DFT results

r²SCAN+rVV10 on r²SCAN geometries predicts that cleavage through a sheet of Mo on Rh sites in the (111) plane of Rh in Fm-3m (4.0 Mo per nm² or 1 per 4 primitive cells of the plane, neutral cell, cut between atomic planes 2.19 Å apart) (remark: not checked against measurements; r2SCAN probably overstates the clean faces' magnetism) has a change in rigid work of separation per Mo atom relative to the pure crystal of 0.56 eV, a rigid-block cohesive strength estimated at the separation of maximum traction in r2SCAN of 38.7 GPa and an estimated change in peak cohesive stress (σ_max − σ_max,pure)/σ_max,pure at the r2SCAN peak-traction opening of 4.4 %.